Computed values

Compound, Case, Method, Remark, Bond length averaged over the stretching bonds [Å], Cartesian force constant of the bonded pair projected onto the bond axis [eV/Å²], Hydrogen-to-oxygen distance in the hydrogen bond [Å]
α-cristobalite SiO2(101) surface with 4.9 single silanol groups per nm², "band of the O-H stretch of weakly hydrogen-bonded OH bonded to Si and Zr (one mode per cell) at the reacting site after the step Zr-O-H* + HfCl4 → Zr-O-HfCl3* + HCl (earlier: ZrCl4 binds at O-H and loses Cl as HCl, then H2O replaces the grafted group's Cl with OH, releasing HCl (three times)), 1.6 nm² supercell", r²SCAN+rVV10, the product may have lower forms, 0.977, 43.5, 2.31